Simulation summary

A sheet of Zr<sub>2</sub>SSe<sub>3</sub> [Pmn2<sub>1</sub>] (1 monolayer) was studied in HSE06+D3, where its theoretical minimum direct energy gap equals 1.345 eV.

ScMnRuSi<sub>2</sub> [I-4m2] was studied in DFT-PBEsol, where its elastic stiffness constant C<sub>13</sub> equals 120.0 GPa, its elastic stiffness constant C<sub>33</sub> equals 271.2 GPa, its elastic stiffness constant C<sub>44</sub> equals 75.18 GPa, its maximum spin magnetic moment on a single atom equals 2.456 Bohr magnetons, its polycrystalline Poisson's ratio ν (Hill average) equals 0.311 and its longitudinal wave speed c<sub>L</sub> in a polycrystal equals 6.700 km/s.

A neutral Ag<sub>i</sub> center in BaAg<sub>12</sub> [C2/m] (supercell size: 26 atoms) was studied in HISS, where its density of electronic states g(E) within roughly 0.4 eV on either side of the Fermi level equals 0.235 states/eV per atom.

Within DFT (r2SCAN), CsRb<sub>2</sub>MgBr<sub>5</sub> (1 0 0) [Immm] (7.9 Å slab) is found to have a surface energy of 0.21 J/m².